Task: estimate the ωB97M-V/SMD//B3LYP-D4 result for the intermediate in the aqueous cleavage of the Ge-F bond of Ge(OH)3-F by HCl (3 further explicit waters, etchant at 1 mol/L, its parts already together, associative path; at this point: adduct).
Answer: Wiberg bond index (WBI) for the Ge-F bond to the departing group 0.48, IAO-derived charge of the germanium center 1.66 e, q_IAO(leaving F) -0.61 e and Ge-Cl Wiberg bond order (new bond) 0.57

Task: estimate the PBEsol ΔSCF on r2SCAN+rVV10 geometries result for a C atom (in a molecule with no bond to the surface; bonded to 3 H and N; one of 6 alike) of intact adsorbed SiH(NMe2)3 on amorphous SiO2 surface with OH at an areal density of 4.1 nm⁻² (adsorption density 0.69 nm⁻²) (remark: not checked against measurements; one small patch, and a learned potential made the glass; the surface is metastable, as it has a lower form).
Answer: C 1s binding energy shift with respect to C bound to 3 H and one N in gaseous tris(dimethylamino)silane -0.13 eV

Task: estimate the scalar-relativistic ωB97M-V result for a two-atom system of uncharged Si and Y in free space (lowest state found, E(AB) − E(A) − E(B)) (remark: not checked against measurements).
Answer: V(r = 1.1 Å) 74.99 eV, V(r = 1.2 Å) 49.22 eV, V(r = 1.3 Å) 31.83 eV, V(r = 1.4 Å) 20.49 eV, V(r = 1.5 Å) 13.07 eV and V(r = 1.6 Å) 8.161 eV

Q: What does scalar-relativistic ωB97M-V give for a two-atom system of uncharged Ne and Ti in free space (lowest-lying state found, classical elastic scattering, repulsive part of the interaction, vs. relative kinetic energy) (remark: not checked against measurements)?
A: The diffusion cross-section Q⁽¹⁾ at E = 100 eV is 2.56 Å², the diffusion cross-section Q⁽¹⁾ at E = 300 eV is 1.37 Å², the diffusion cross-section Q⁽¹⁾ at E = 1000 eV is 0.656 Å² and the diffusion cross-section Q⁽¹⁾ at E = 3000 eV is 0.277 Å².

Task: estimate the LAK on r2SCAN geometries result for an O atom (bonded to 3 In and 1 Zn; 2.46 Å from the defect) at an O vacancy (charge 0; the missing O was bonded to 3 In; nearest metals In at 1.4 Å, In at 2.1 Å, In at 2.2 Å, In at 3.2 Å and In at 3.6 Å) in amorphous In-Ga-Zn-O (In:Ga:Zn = 10:1:1) (remark: such values missed their lab check; a learned potential made the glass).
Answer: ¹⁷O quadrupolar coupling constant C_Q 1.55 MHz

Q: What does r2SCAN+rVV10 give for the etch step *NbOF + *F → NbOF2(g) (the Nb is an adatom, and takes F from the terrace) on Nb(110) + 3.3 F nm⁻² (terrace) (A = 1.23 nm² per surface cell) (remark: not checked against measurements; its electronic state is in doubt; the product is barely a minimum)?
A: The reaction energy with the adsorbed products as the final state is 0.61 eV.

Task: estimate the harmonic transition-state theory on rev-vdW-DF2 result for the decomposition of surface-bound BCl3 to surface-bound BCl2 and Cl on Mo(321) with 23.4 coadsorbed B atoms per nm² (lateral cell area: 1.11 nm²) (remark: this method missed its lab check on clean surfaces' barriers; the layer has a lower arrangement that the search missed; the saddle has no imaginary mode on a rigid slab; the surface itself rearranges; counts from the reactant's rearranged layer).
Answer: log10 of the reactive sticking coefficient at 300 °C 0.0

Q: What does LAK on r2SCAN geometries give for an H atom (of a hydroxyl; nearest O at 1.000 and 1.76 Å; its O has Ga at 1.87 Å (which has 4 O), Zn at 2.09 Å (4 O), Zn at 2.09 Å (4 O)) at interstitial H (charge +1; as a hydroxyl; nearest metals Ga at 2.5 Å, Zn at 2.5 Å, Zn at 2.5 Å, Zn at 2.6 Å and Ga at 3.0 Å) in non-crystalline InGaZnO4 (remark: such values missed their lab check, which had only other elements; a learned potential made the glass)?
A: The quadrupolar coupling C_Q(²H) is 0.193 MHz and the EFG asymmetry parameter η is 0.03.

Task: estimate the r2SCAN+rVV10 result for a C atom (in C2H4O; bonded to 3 H and C) of reacted MeCHO (turned into C2H6NO (with NH2 from the slab, on Si)) on amorphous Si2N2O with 1.7 NH2, 3.4 OH and 3.4 NH per nm² (adsorption density 0.85 nm⁻²) (remark: one small patch, and a learned potential made the glass; the surface is metastable, as it has a lower form; other products may be lower).
Answer: bond distance R(C–H) 1.09 Å, d_C-C 1.51 Å and Δz above the uppermost heavy atom of the adsorbate-free surface 1.6 Å

Task: estimate the r2SCAN + SOC + Boltzmann transport with a constant mean free path result for tetragonal Sn2GaNb5 [I4/mcm] (relaxed using the r2SCAN functional) (remark: the same calculation in r2SCAN missed its lab check).
Answer: normal Hall coefficient at 295 K (low field along a, negative for n-type conduction) -0.540 ×10⁻¹⁰ m³/C, ordinary Hall coefficient R0 in the low-field limit (T = 295 K, H ∥ c, negative for electrons) -7.13 ×10⁻¹⁰ m³/C and direction-averaged ordinary low-field Hall coefficient RH at 295 K (negative for electrons) -2.74 ×10⁻¹⁰ m³/C

Q: What does harmonic transition-state theory on RPBE//rev-vdW-DF2 give for SiF3N(CH3)2* → N(CH3)2* + SiF3* over the Si-terminated (011) facet of IrSi (b < a < c) (remark: the reactant is unbound in this method, so this means little)?
A: The log10 of the forward rate constant in s⁻¹ at 200 °C is 7.8, the log10 of the forward rate constant in s⁻¹ at 300 °C is 8.5 and the log10 of the forward rate constant in s⁻¹ at 400 °C is 9.0.

Task: estimate the PBE0-D3(BJ)/SMD//B3LYP-D4 with no outer waters and a literature proton hydration energy result for [Ru(OH)(H2O)5]²⁺(aq) ⇌ [Ru(OH)2(H2O)4]⁺(aq) + H⁺(aq) (remark: the same calculation in ωB97M-V/SMD missed its lab check; the method's mean absolute error on like measurements is 4.1 log units).
Answer: −log Ka at 25 °C 0.7